crystal, symmetry, system, functional, net spin moment [μ_B/atom]
CuCoRhF6, P312, uud spin arrangement, CAM-B3LYP, 0.1
LiCrS2, C2/m, at 6 gigapascals, r2SCAN meta-GGA, 0.0
OsTlCl6, R-3m, -, HLE17, 0.0
RbKNaCuF6, F-43m, -, LAK, 0.2